We ran r2SCAN+rVV10 on Ba6As2IBr3 [C2/m] and found that its ΔEf is -1.84 eV atom⁻¹.
When MnCr [Pm-3m] is calculated with r2SCAN, the bulk modulus is 84 GPa.
When Ce2CoTiS5 [Cmc21] is calculated with r2SCAN, the ⟨q_Bader⟩(Ce) is 1.86 e, the ⟨q_Bader⟩(Co) is 0.64 e, the ⟨q_Bader⟩(Ti) is 1.64 e and the ⟨q_Bader⟩(S) is -1.20 e.
When Ag7PaSe6 [R3] is calculated with r2SCAN, the energy above the hull (EAH) is 0.0 meV atom⁻¹, the E_coh per atom is 3.46 eV atom⁻¹, the mass density is 7.22 g/cc and the ΔEf with SOC is -0.492 eV atom⁻¹.
When TiZnY2O6 [P2_1/c] is calculated with HSE06, the theoretical min. direct gap is 4.82 eV and the theoretical fundamental gap including spin–orbit effects is 4.81 eV.
We ran HSE06 on Ag2BaSe2 [I4_1/amd] and found that its theoretical band gap is 2.80 eV.
When In3RhMg12 [P4/mmm] is calculated with r2SCAN, the ΔEf is -0.14 eV atom⁻¹.
We ran r2SCAN+rVV10 on C16H13ClN2S [P-1] and found that its ⟨q_Bader⟩(C) is 0.13 e, its ⟨q_Bader⟩(H) is 0.04 e, its ⟨q_Bader⟩(N) is -1.30 e, its ⟨q_Bader⟩(S) is 0.23 e and its ⟨q_Bader⟩(Cl) is -0.25 e.
When PuHCl6 [C2/c] is calculated with r2SCAN+rVV10, the ΔEf is -1.42 eV atom⁻¹.
We ran r2SCAN on Ce2TcNi3Si4 [P-4m2] and found that its ΔEf is -0.80 eV atom⁻¹.
When IrPt4Cu3 [I4/mmm] is calculated with r2SCAN, the spectral width of the indefinite-permittivity range is 0.00 eV and the mean interband ε″ (800–2500 nm) is 77.
We ran r2SCAN on InZn2Mg6 [Immm] and found that its imaginary part of the interband dielectric function at 3 eV is 5.5 and its imaginary part of the interband dielectric function at 5 eV is 1.2.
When Sn2Al3CrY3 [P-62m] is calculated with r2SCAN, the magnetic moment is 0.00 μB per atom.
When BiGa3Pt4Ca2 [P-4m2] is calculated with r2SCAN, the Bi 6s orbital occupancy per atom is 1.7, the centroid of the occupied Bi 6s PDOS (EF = 0) is -11.47 eV, the Bi 6p orbital occupancy per atom is 3.3 and the centroid of the occupied Bi 6p PDOS (EF = 0) is -4.10 eV.
When Al4FeY [P2_1/m] is calculated with r2SCAN, the average volume of yttrium atoms by Bader partitioning is 15.8 Å³, the average volume of iron atoms by Bader partitioning is 27.3 Å³ and the average volume of aluminum atoms by Bader partitioning is 15.3 Å³.
We ran r2SCAN on PtLa2Si2 [C2/m] and found that its elastic stiffness constant C46 is -10.3 GPa.
We ran r2SCAN shifted to the HSE06 gap on MgTaF6 [C2/m] and found that its n(0) is 1.46, its optical dielectric constant is 2.12, its index of refraction at 589 nm is 1.48, its optical anisotropy Δn in the long-wavelength limit is 0.010, its optical birefringence at 589 nm is 0.012 and its direct absorption onset at α = 1 μm⁻¹ is 2.42 eV.
We ran r2SCAN on TiCoCu [Cmcm] and found that its average volume of titanium atoms by Bader partitioning is 10.0 Å³, its average volume of cobalt atoms by Bader partitioning is 14.9 Å³ and its average volume of copper atoms by Bader partitioning is 12.9 Å³.
When BaNiSe2O8 [R-3] is calculated with HSE06, the theoretical band gap is 5.15 eV.
We ran r2SCAN shifted to the HSE06 gap on Ac6TeO12 [R-3] and found that its direct absorption onset at α = 1 μm⁻¹ is 4.41 eV, its theoretical blueshift of the absorption onset from the bandgap is 0.30 eV, its direct absorption onset at α = 10 μm⁻¹ is 5.30 eV, its optical absorption coefficient for vertical transitions at a wavelength of 589 nm is 0.00 per μm and its ideal PCE at 0.5 μm absorber thickness (direct transitions only) is 0.0 %.
We ran r2SCAN+rVV10 on B5H9 [I4mm] and found that its B 2p orbital occupancy per atom is 2.4, its centroid of the occupied B 2p PDOS (E_VBM = 0) is -2.82 eV, its H 1s orbital occupancy per atom is 0.8 and its centroid of the occupied H 1s PDOS (E_VBM = 0) is -3.36 eV.
We ran GW (G0W0@r2SCAN) on AgScV2O7 [C2] and found that its theoretical band gap is 3.67 eV.
We ran r2SCAN on CuCoYLa [Amm2] and found that its DOS at EF is 0.61 per eV per atom.
When RhCuNaCl6 [C2/c] is calculated with r2SCAN+U, the ⟨q_Bader⟩(Na) is 0.89 e, the ⟨q_Bader⟩(Cu) is 1.05 e, the ⟨q_Bader⟩(Rh) is 1.05 e and the ⟨q_Bader⟩(Cl) is -0.50 e.